Computed values

According to DFT-r2SCAN, NbLuRa2O6 [Fm-3m] has an atomic volume of 15 A^3/atom. According to r2SCAN+U+rVV10, CrTlCl3 [P2_1/c] has an atomic volume of 25 A^3/atom. According to r2SCAN+U, MnNiTl2Cl6 [P4/mmm] has an atomic volume of 24 A^3/atom. At the DFT-HSE06 level, TiRbF4 [P4/mmm] shows an atomic volume of 17 A^3/atom.